Computed values

According to r²SCAN, a Ga atom (bonded to 5 O; 3.49 Å from the defect) at interstitial H (charge -1; as a hydroxyl; nearest metals Zn at 2.2 Å, Zn at 2.3 Å, Ga at 2.4 Å, In at 2.7 Å and In at 3.0 Å) in amorphous InGaZnO4 (remark: such values missed their lab check; a learned potential made the glass; it may ionize in a larger cell; metals trap two of the electrons, and in HSE06 such forms are almost never as stable as charge +1; includes a lasting rearrangement of the glass) has a NQCC C_Q for Ga-71 of 15.7 MHz and a η (EFG) of 0.53.